Si0.5Ge0.5(100) passivated with OH on the Si end and H on the Ge end of every dimer, switching sides from one dimer to the next in the row, F atom (bonded to Si of the surface) of reacted NF3 (split into F2N (on Ge) and F (on Si)), coverage 0.82 per nm² by r2SCAN ΔSCF on r2SCAN+rVV10 geometries (remark: one random arrangement of the alloy; other products may be lower) -> core-level F 1s binding energy (from the vacuum level of the adsorbate-free surface, calibrated to one measured line) 690.10 eV
amorphous In-Ga oxide (In:Ga = 3:1), mean spectrum of 64 random O atoms, defect-free, 1 eV broadening, energy scale calibrated to ZnO's measured peak by r2SCAN with a full core hole (remark: such values missed their lab check; a learned potential made the glass) -> onset of the O K-edge absorption (where the cross-section reaches 0.25 Mb) 531.77 eV, centroid of the O K-edge absorption (over 528 to 548 eV) 538.38 eV, peak energy of the O K-edge absorption (1st of 2 peaks) 533.8 eV, peak energy of the O K-edge absorption (2nd of 2 peaks) 538.0 eV
fragmentation of surface-bound SiH3CH3 into CH3 and SiH3 adsorbates on Si-terminated TaSi2(10-12) after preadsorption of 7.9 × 10¹⁴ Br atoms/cm², 1.53 nm² cell by RPBE//rev-vdW-DF2 (remark: not checked against measurements; the surface itself rearranges; an adsorbed state may be short-lived; the layer has a lower arrangement that the search missed; may include a further rebuilding of the surface) -> reaction energy (each species adsorbed separately) 2.63 eV
AlAs [F-43m, no. 216], recoil event initiated on the arsenic sublattice, bonded to 4 Al, 144-atom cell at 0 K, kicked along [0.17 -1 0.01], 48° from pointing at a bonded neighbour, on a line that passes 1.6 Å from the Al atom 4.4 Å ahead by r2SCAN molecular dynamics (remark: not checked against measurements; from the kinematics of one head-on collision with a free atom) -> minimum H ion energy to give the threshold recoil (for any lasting damage) 313 eV, minimum He ion energy to give the threshold recoil (for any lasting damage) 85.2 eV, minimum B ion energy to give the threshold recoil (for any lasting damage) 37.2 eV, minimum F ion energy to give the threshold recoil (for any lasting damage) 25.4 eV, minimum Ar ion energy to give the threshold recoil (for any lasting damage) 18.1 eV, minimum As ion energy to give the threshold recoil (for any lasting damage) 16.4 eV
adsorbate-free rutile TiO2(110), reaction ZnEt2 → ZnEt* + Et* (dissociative adsorption), 1.15 nm² cell by r2SCAN+rVV10 (remark: sensitive to the slab's thickness) -> Zn-O distance at the transition state (a bond that the reaction forms) 2.10 Å, C-Ti distance at the transition state (a bond that the reaction forms) 2.41 Å, Zn-C distance at the transition state (a bond that the reaction breaks) 2.09 Å, lower bound on the transition state's imaginary frequency 274 cm-1
a bilayer of WSiGeN4 (N-Ge-N-W-N-Si-N from the bottom) on WSi2N4 sliding from AbBcBbA BaAcAaB to AbBcBbA CbBaBbC stacking, sites lettered from the bottom, anions in capitals, strained to a common lattice by LDA (remark: not checked against measurements; the LDA lacks long-range dispersion) -> interlayer binding energy (in AbBcBbA BaAcAaB stacking) 12.68 meV/Å²
atomic N coadsorbed with 2.9 preadsorbed (CH3)3CN per nm² on Mo(110), 1.75 nm² cell by r2SCAN+rVV10//rev-vdW-DF2 (remark: the same calculation in rev-vdW-DF2 missed its lab check on clean surfaces; the clean surface's cell may differ in width) -> change in adsorption energy from the clean surface (positive if weaker) -0.09 eV
RuSi [Pm-3m, no. 221], Br bound to the Ru vacancy, Br next to 8 Si and 4 Ru by r2SCAN (remark: rough, from a coarse k-mesh) -> relaxation volume 13.7 Å³
antipolar o-ZrO2 (Pbca) with 3.12% Zn cation substitution compensated by 1.56% vacancies on the O sublattice, clamped to the polar phase's (001) plane at 0% biaxial strain, in its own lowest orientation, one quasi-random Zr31ZnO63 cell by r2SCAN+rVV10 -> volume per cation site 33.53 Å³, mean in-plane stress (positive if tensile) -0.9 GPa
GaAs [F-43m], ordered alloy with Bi on 1 of 8 As sites, neutral Ga8As7Bi cell of symmetry F-43m, in tension along [111], other stresses relaxed by r2SCAN -> transverse strain (perpendicular to the load and to [1-10], at 15% tensile strain) -1.4 %, transverse strain (perpendicular to the load and to [1-10], at 16.2% tensile strain) -1.4 %, transverse strain (perpendicular to the load and to [1-10], at 17.5% tensile strain) -1.4 %
Ta [Im-3m, no. 229], randomly distributed substitutional Ti on Ta sites, 12.0 per 100 lattice sites by PBEsol -> typical distance from Ti to the nearest Ti 3.05 Å, typical distance from Ti to the nearest Ta 2.82 Å, typical distance from Ta to the nearest Ta 2.81 Å
rutile SnO2 [P42/mnm], Au on Sn's site, charge +1 by HSE06 (partly with r2SCAN force constants) + T-matrix (remark: not checked against measurements; the defect's scattering is probably a little low; a charged defect's resonance can depend on the cell's size) -> lowest resonant phonon-scattering frequency (sharp or broad, from the scattering phase shifts) 4.2 THz
LaSi2 [I41/amd], interstitial C next to a vacancy of La by r2SCAN -> relaxation volume (216-site supercell) 9.8 Å³, distance from the defect atom to the nearest Si atom 1.76 Å, distance from the C defect atom to the center of the vacant site 3.41 Å, Bader charge of the C defect atom -2.49 e
amorphous HfO2 with 6.7 F per nm², In atom (bonded to 3 C, and to O of the surface) of intact adsorbed InMe3, coverage 0.84 per nm² by r2SCAN on r2SCAN+rVV10 geometries (remark: one small patch, and a learned potential made the glass; the surface is metastable, as it has a lower form) -> Bader charge of In (ground state) 1.25 e, Bader charge of In (with the core hole, counting its charge) 1.61 e, adsorbate's gain of Bader electrons with the core hole (which overstates the charge transfer) 0.16
MgO [Fm-3m, no. 225], nearest-neighbor Ti(Mg)–V(Mg) pair, charge +1, spin 1/2, about Cs symmetry, nucleus: Ti with 6 O at 1.87 to 2.11 Å, part of the defect, 4.57 Å from the atom with the most spin by r2SCAN on HSE06 geometries (remark: not checked against measurements; HSE06, which gave the structure, may spread the hole too far) -> quadrupole coupling eQVzz/h of ⁴⁷Ti -15.5 MHz
a-In-Zn-O (cation ratio In:Zn = 1:1), Zn atom (bonded to 4 O at 1.91 to 2.16 Å), defect-free, quenched sample 7 by LAK on r2SCAN geometries (remark: such values missed their lab check; a learned potential made the glass) -> quadrupole coupling C_Q of ⁶⁷Zn 25.2 MHz